- copper aluminum diselenide [P42/m], neutral point defect Al_Se, 32-atom cell, from the pure elements: MS1 (remark: doubtful: it includes the strain energy of another functional's geometry) formation energy 3.3 eV
- Au2CoZn5 [I4/mmm], (100) face, 9.8 Å film: HSEsol (remark: doubtful: it includes the strain energy of another functional's geometry) surface energy 1.4 J/m2
- Ni7Pd5 [C2/m]: MEAM (force field) lowest optical phonon at the zone centre (negative if imaginary) 76.06 cm⁻¹
- Cr2MnO8Te [Cmmm], neutral point defect Mn_Cr, 24-atom cell: r2SCAN meta-GGA (remark: not the ground state) density of states within about 0.4 eV of the Fermi level 0.195 states/eV per atom, net spin moment of the cell 19 μB, largest spin moment on one atom 3.103 μB
- CdMg3S3Se3Zn2 [Cm]: DFT (PBEsol) formation energy -1.0 eV/atom
- TaMo2BC [Pmc21]: HSE06 hybrid DFT (remark: doubtful: it includes the strain energy of another functional's geometry) energy of mixing from TaMo2B2 and TaMo2C2 in the P4/mbm structure 54.89 meV/atom
- wurtzite-stannite Ag2GeS4Zn, point defect Sb_Zn, 1 in 4: HSE06 hybrid DFT (remark: doubtful: it includes the strain energy of another functional's geometry) substitution energy 3.1 eV
- AsC2PTiV3 [Cm]: PET-OMat-S (machine-learned potential) shear modulus (Hill average) 116.3 GPa, Young's modulus (Hill average) 290.6 GPa, highest zone-centre vibration of the computed cell 636.0 cm⁻¹, energy of mixing from TiV3C2P2 and TiV3C2As2 in the P3m1 structure 7.538 meV/atom, Poisson's ratio (Hill average) 0.249, longitudinal speed of sound in a polycrystal 7.766 km/s
- BaCoCuF6 [C2], (100) face, 5.6 Å film: DFT (PBEsol) electron affinity 5.3 eV
- Ag2In [Cmcm], (001) face, 7.2 Å film: r2SCAN meta-GGA work function 4.3 eV
- CoPt2Zr [I4/mmm]: DFT-LDA (remark: doubtful: it includes the strain energy of another functional's geometry) formation energy -0.7 eV/atom
- Y3RhNi [P21/m]: GAM density of states within about 0.2 eV of the Fermi level 0.863 states/eV per atom
- Sn3U [P4/mmm], neutral point defect V_U, 32-atom cell: r2SCAN meta-GGA (remark: doubtful) net spin moment of the cell 2.427 μB
- Ca3Cu4Si2 [C2/m], neutral point defect Si_i, 27-atom cell, from the pure elements: DFT-LDA (remark: doubtful: it includes the strain energy of another functional's geometry) formation energy -0.3 eV
- CuFe2Rh3 [P-3m1], (10-10) face, 10.8 Å film: HSE06 hybrid DFT work function 4.3 eV
- D019 InTi3, vanadium on the Ti site, 1 in 18: HSE06 hybrid DFT (remark: doubtful: it includes the strain energy of another functional's geometry) substitution energy 0.4 eV
- CsI6Rb2Y [R3], point defect Se_I (site 1 of 2), 1 in 18: r2SCAN meta-GGA mean distance from the doped site to its nearest neighbour 2.738 Å, change in volume per atom -2.750 %
- AgAlHg2S4 [Ama2]: r2SCAN+D3(BJ) mean electron effective mass 0.14 m_e
- CaP2Ru2 [I4/mmm], neutral point defect V_Ru, 25-atom cell: optB88-vdW density of states within about 0.4 eV of the Fermi level 0.366 states/eV per atom
- Ir8Mg, slab cut parallel to the (110) plane, about 12 Å thick ({100} on the underlying cubic axes), with Ru for the outermost Ir: HISS computed band gap 0.0 eV
- cubic magnesium peroxide, point defect Mn_Mg, 1 in 16: DFT (PBEsol) net spin moment of the cell 5 μB, largest spin moment on one atom 4.183 μB
- SrRhZn [P4/nmm], (100) surface, 11.2 Å film: HSE03 work function 2.9 eV
- CsKSnZn [Ama2]: HSE03+SOC computed smallest direct gap 1.010 eV, hole mass (harmonic mean over directions) 1.387 m_e
- Bi4La3Y [Cmmm]: PET-OMat-S (machine-learned potential) elastic Debye temperature 172.7 K